Computed values

Ni7Cu2(11-20) (P-31m, no. 162) (6.4 Å thick) was studied in r2SCAN meta-GGA, where its density of states within about 0.2 eV of the Fermi level equals 0.921 states/eV per atom, its spin polarisation near the Fermi level equals -65.05 % and its largest spin moment on one atom equals 0.838 μB.
Within HSE06 hybrid DFT, CaZn2Al2(100) (I4/mmm, no. 139) (8.2 Å thick) (remark: doubtful) is found to have a density of states within about 0.2 eV of the Fermi level of 0.373 states/eV per atom.
Rh2AgZn3(010) (Cmmm, no. 65) (19.0 Å thick) was studied in DFT (PBEsol), where its density of states within about 0.2 eV of the Fermi level equals 0.253 states/eV per atom.
Sr2Ni3 (Immm, no. 71) was studied in DFT (PBEsol), where its density of states within about 0.2 eV of the Fermi level equals 0.648 states/eV per atom, its shear modulus (Hill average) equals 28.84 GPa, its Young's modulus (Hill average) equals 74.57 GPa, its Poisson's ratio (Hill average) equals 0.293, its longitudinal speed of sound in a polycrystal equals 4.052 km/s and its transverse speed of sound in a polycrystal equals 2.194 km/s.
Within BEEF-vdW, Pd2Sn(10-10) (P-62m, no. 189) (6.4 Å thick) is found to have a density of states within about 0.2 eV of the Fermi level of 0.298 states/eV per atom.
Ru3Co2Cu (Amm2, no. 38) was studied in DFT (PBEsol), where its density of states within about 0.2 eV of the Fermi level equals 1.133 states/eV per atom, its spin polarisation near the Fermi level equals 4.79 % and its largest spin moment on one atom equals 1.251 μB.
Within BEEF-vdW, full-Heusler MnCo2Al(110) (9.9 Å thick) is found to have a density of states within about 0.2 eV of the Fermi level of 0.793 states/eV per atom, a spin polarisation near the Fermi level of 35.81 % and a largest spin moment on one atom of 3.120 μB.
Within r2SCAN meta-GGA, VPd2Au2 (I4/mmm, no. 139) is found to have a density of states within about 0.2 eV of the Fermi level of 0.830 states/eV per atom.
CsCl-type SmRh(110) (4.8 Å thick) was studied in DFT (PBEsol), where its density of states within about 0.2 eV of the Fermi level equals 5.333 states/eV per atom, its spin polarisation near the Fermi level equals 86.11 % and its largest spin moment on one atom equals 5.471 μB.
The (110) surface of HfZrRuCo (F-43m) (4.5 Å film) was studied in DFT (PBEsol), where its density of states within about 0.2 eV of the Fermi level equals 0.816 states/eV per atom and its largest spin moment on one atom equals 0.000 μB.
RuB(110) (I4_1md, no. 109) (9.0 Å thick) was studied in WC, where its density of states within about 0.2 eV of the Fermi level equals 0.765 states/eV per atom.
Within DFT-LDA, IrRhPd(10-10) (P-3m1, no. 164) (7.0 Å thick) is found to have a density of states within about 0.2 eV of the Fermi level of 1.505 states/eV per atom.
In4PAs3(11-20) (R-3m, no. 166) (9.9 Å thick) was studied in HSE06 hybrid DFT, where its density of states within about 0.2 eV of the Fermi level equals 0.303 states/eV per atom.
Ta3Mo(100) (Pmma, no. 51) (11.5 Å thick) was studied in WC, where its density of states within about 0.2 eV of the Fermi level equals 1.133 states/eV per atom.
Within WC, YSc2Al (P4mm, no. 99) is found to have a density of states within about 0.2 eV of the Fermi level of 1.219 states/eV per atom and a mean Fermi velocity of 1.993 10⁵ m/s.
WRhPt(110) (I4mm, no. 107) (9.7 Å thick) was studied in DFT-LDA, where its density of states within about 0.2 eV of the Fermi level equals 1.050 states/eV per atom.
Within DFT (PBEsol), La6NSe3S2(010) (C2/m, no. 12) (12.3 Å thick) is found to have a density of states within about 0.2 eV of the Fermi level of 0.509 states/eV per atom.
Fe2Te (P-3m1, no. 164) was studied in r2SCAN+rVV10, where its density of states within about 0.2 eV of the Fermi level equals 0.435 states/eV per atom, its spin polarisation near the Fermi level equals -21.84 % and its largest spin moment on one atom equals 2.971 μB.
Na6MgSn2(001) (C2/m, no. 12) (9.2 Å thick) was studied in DFT (PBEsol), where its density of states within about 0.2 eV of the Fermi level equals 0.136 states/eV per atom.
Within r2SCAN+SOC, Ti2Pt2Pd(100) (P4/mbm, no. 127) (14.6 Å thick) is found to have a density of states within about 0.2 eV of the Fermi level of 0.800 states/eV per atom.
Mo3MnAl2C2(11-20) (P3m1, no. 156) (4.4 Å thick) was studied in DFT (PBEsol), where its density of states within about 0.2 eV of the Fermi level equals 0.801 states/eV per atom, its spin polarisation near the Fermi level equals -13.44 % and its largest spin moment on one atom equals 2.384 μB.
Within r2SCAN meta-GGA, the (010) surface of Ca3Co4Ga2 (C2/m) (4.1 Å film) is found to have a density of states within about 0.2 eV of the Fermi level of 0.576 states/eV per atom, a spin polarisation near the Fermi level of -37.59 % and a largest spin moment on one atom of 1.795 μB.
Within DFT-LDA, PtAuCuIn (I-4m2) is found to have a density of states within about 0.2 eV of the Fermi level of 0.320 states/eV per atom and a mean Fermi velocity of 8.997 10⁵ m/s.
Within MS-B86bl, a (11-20) surface slab of Ni2Ga2Al (ca. 8 Å thick, in the ordered crystal's own setting, outermost Al sites occupied by Sn) is found to have a density of states within about 0.2 eV of the Fermi level of 0.410 states/eV per atom.